DFT results

xenotime TbPO4 by r2SCAN → valence-band separation Ev1 − Ev2 0.04 eV